transition state of the gas-phase protolysis Ni(CH2CHCH2)Cp + HBr → Ni(CH2CHCH2)Br + CpH, singlet path
functional: ωB97X-D3(BJ)
imag. freq. (abs. value): 686 cm^-1
q_Hirshfeld (first reactant fragment): 0.40 e

transition state of the gas-phase oxygen transfer TaHCp2 + N2O → TaH(O)Cp2 + N2, singlet path
functional: ωB97X-D3(BJ)
imag. freq. (abs. value): 221 cm^-1
q_Hirshfeld (first reactant fragment): -0.07 e

transition state of the gas-phase abstraction Ru(cod)(CO)3 + OH → Ru(cyclo[CH2CH2CHCHCH2CHCHCH])(CO)3 + H2O, doublet path; cod: 1,5-cyclooctadiene
functional: ωB97X-D3(BJ)
imag. freq. (abs. value): 1265 cm^-1
Ru–O bond length (additional bond between the reactants): 2.61 angstrom
Mayer bond order of the extra ruthenium–oxygen bond connecting the two reactant fragments: 0.31
q_Hirshfeld (first reactant fragment): 0.29 e
fragment spin population of reactant 1: 0.80

SiH(CH3)3 + CH3SH → Si(CH3)3(SCH3) + H2 protolysis transition state in the gas phase, singlet path
functional: ωB97X-D3(BJ)
imag. freq. (abs. value): 1091 cm^-1
Si–H bond length (additional bond between the reactants): 1.87 angstrom
Mayer bond order of the extra silicon–hydrogen bond connecting the two reactant fragments: 0.19
q_Hirshfeld (first reactant fragment): 0.12 e

the transition state of the gas-phase protolysis BH2CH3 + H2 → BH3 + CH4, singlet path
functional: ωB97X-D3(BJ)
imag. freq. (abs. value): 1130 cm^-1
B–H bond length (additional bond between the reactants): 1.25 angstrom
Mayer bond order of the extra boron–hydrogen bond connecting the two reactant fragments: 0.34
q_Hirshfeld (first reactant fragment): -0.11 e

the transition state of the gas-phase protolysis Pt(CH3)3Cp + HI → Pt(CH3)3I + CpH, singlet path
functional: ωB97X-D3(BJ)
imag. freq. (abs. value): 394 cm^-1
q_Hirshfeld (first reactant fragment): 0.45 e

IrF6 + CH3SH → Ir(CH3S)F5 + HF protolysis transition state in the gas phase, doublet path
functional: ωB97X-D3(BJ)
imag. freq. (abs. value): 938 cm^-1
q_Hirshfeld (first reactant fragment): -0.46 e
fragment spin population of reactant 1: 1.07

saddle point of the gas-phase IrCl3 + (CH3)3CNH2 → Ir((CH3)3CNH)Cl2 + HCl protolysis step, singlet path
functional: ωB97X-D3(BJ)
imag. freq. (abs. value): 241 cm^-1
q_Hirshfeld (first reactant fragment): -0.10 e

Ta(OH)3Br2 + H2O → Ta(OH)4Br + HBr protolysis transition state in the gas phase, singlet path, step 1 of 2
functional: ωB97X-D3(BJ)
imag. freq. (abs. value): 80 cm^-1
q_Hirshfeld (first reactant fragment): -0.14 e

transition state of the gas-phase oxygen transfer Ru(cymene) + N2O → RuO(cymene) + N2, singlet path; cymene: p-cymene
functional: ωB97X-D3(BJ)
imag. freq. (abs. value): 117 cm^-1
ruthenium–nitrogen interatomic distance (shorter additional reactant–reactant bond): 1.83 angstrom
Ru-N Mayer bond index for the shorter of the additional bonds between the reactant fragments: 1.18
length of the longer additional bond between the reactants (Ru-N): 2.75 angstrom
Mayer bond order of the longer additional Ru-N bond between the two reactants: 0.20
q_Hirshfeld (first reactant fragment): 0.57 e

Al(C2H5)3 + PH3 → Al(C2H5)2(PH2) + C2H6 protolysis transition state in the gas phase, singlet path
functional: ωB97X-D3(BJ)
imag. freq. (abs. value): 1257 cm^-1
Al–H bond length (additional bond between the reactants): 1.71 angstrom
Mayer bond order of the extra aluminum–hydrogen bond connecting the two reactant fragments: 0.23
q_Hirshfeld (first reactant fragment): 0.00 e

transition state of the gas-phase silylation Pt(MeCp)(CH3)3 + Si2Cl6 → Pt(SiCl3)(MeCp)(CH3)2 + SiCl3CH3, singlet path
functional: ωB97X-D3(BJ)
imag. freq. (abs. value): 47 cm^-1
H–Si bond length (additional bond between the reactants): 2.65 angstrom
Mayer bond order of the extra hydrogen–silicon bond connecting the two reactant fragments: 0.13
q_Hirshfeld (first reactant fragment): 0.62 e

TaHI4 + H2 → TaH2I3 + HI protolysis transition state in the gas phase, singlet path
functional: ωB97X-D3(BJ)
imag. freq. (abs. value): 568 cm^-1
q_Hirshfeld (first reactant fragment): 0.02 e

SiH(OCH3)3 + H2 → SiH2(OCH3)2 + CH3OH protolysis transition state in the gas phase, singlet path
functional: ωB97X-D3(BJ)
imag. freq. (abs. value): 1141 cm^-1
Si–H bond length (additional bond between the reactants): 1.92 angstrom
Mayer bond order of the extra silicon–hydrogen bond connecting the two reactant fragments: 0.15
q_Hirshfeld (first reactant fragment): -0.01 e

the first transition state in the aqueous cleavage of the Sc-O bond of Sc(OH)2(H2O)-OSc(OH)2(H2O) (a cluster model of Sc2O3) by HCl, 3 further explicit waters, etchant at 1 mol/L, its parts already together, a path on which the metal first binds the new group; at this point: Sc-Cl forms
functional: B3LYP-D4/C-PCM
unsigned wavenumber of the imaginary mode: 86 cm^-1
length of the partially formed Sc-Cl bond: 3.214 angstrom

TS(RhH(CO)4 + O → Rh(CO)4 + OH, gas-phase abstraction), triplet path
functional: ωB97X-D3(BJ)
imag. freq. (abs. value): 54 cm^-1
q_Hirshfeld (first reactant fragment): 0.02 e
fragment spin population of reactant 1: 0.11

transition state of the gas-phase protolysis PtH(CH3)2Cp + H2 → PtH2(CH3)Cp + CH4, singlet path
functional: ωB97X-D3(BJ)
imag. freq. (abs. value): 933 cm^-1
Pt–H bond length (additional bond between the reactants): 1.67 angstrom
Mayer bond order of the extra platinum–hydrogen bond connecting the two reactant fragments: 0.36
q_Hirshfeld (first reactant fragment): -0.05 e

TS(Ga(C2H5)3 + F → Ga(CH3CH)(C2H5)2 + HF, gas-phase abstraction), doublet path
functional: ωB97X-D3(BJ)
imag. freq. (abs. value): 662 cm^-1
Ga–F bond length (additional bond between the reactants): 2.12 angstrom
Mayer bond order of the extra gallium–fluorine bond connecting the two reactant fragments: 0.36
q_Hirshfeld (first reactant fragment): 0.21 e
fragment spin population of reactant 1: 0.94

activated complex through which IrF6 and Ga(CH3)3 exchange ligands in the gas phase to form Ir(CH3)F5 and Ga(CH3)2F, quartet path, step 2 of 2
functional: ωB97X-D3(BJ)
imag. freq. (abs. value): 210 cm^-1
F–Ga bond length (additional bond between the reactants): 2.04 angstrom
Mayer bond order of the extra fluorine–gallium bond connecting the two reactant fragments: 0.32
q_Hirshfeld (first reactant fragment): -0.37 e
fragment spin population of reactant 1: 2.32

transition state of the gas-phase oxidative addition Ir(MeCp) + H2S → IrH(MeCp)(SH), singlet path
functional: ωB97X-D3(BJ)
imag. freq. (abs. value): 188 cm^-1
q_Hirshfeld (first reactant fragment): -0.15 e

SiBr(OH)3 + H2O → Si(OH)4 + HBr protolysis transition state in the gas phase, singlet path
functional: ωB97X-D3(BJ)
imag. freq. (abs. value): 88 cm^-1
q_Hirshfeld (first reactant fragment): -0.27 e

activated complex through which Rh(CH2CHCH2)3 and Zn(C2H5)2 exchange ligands in the gas phase to form Rh(CH2CHCH2)2(C2H5) and Zn(CH2CHCH2)(C2H5), singlet path
functional: ωB97X-D3(BJ)
imag. freq. (abs. value): 56 cm^-1
Rh–Zn bond length (additional bond between the reactants): 2.40 angstrom
Mayer bond order of the extra rhodium–zinc bond connecting the two reactant fragments: 0.28
C–Zn bond length (additional bond between the reactants): 2.61 angstrom
Mayer bond order of the extra carbon–zinc bond connecting the two reactant fragments: 0.19
q_Hirshfeld (first reactant fragment): 0.04 e